1. acidic hydrolysis of Si(CH2Cl)(CH3)2-OSiH3 at the Si-O bond by H3O⁺ in water (cluster model of a silylated oxide or low-k film), 3 further explicit waters, etchant at 1 mol/L, direct path with no adduct: LC-ωPBE-D3(BJ)/SMD//B3LYP-D4 (remark: this method missed its lab check; probably too high, as the hydronium must stay beside the bond) ΔG‡ at 25 °C (maximum rise in G from the reactants or any prior minimum) 99.0 kJ mol⁻¹, log10(k_Eyring/s⁻¹) per bond at 25 °C with 1 mol/L etchant -4.5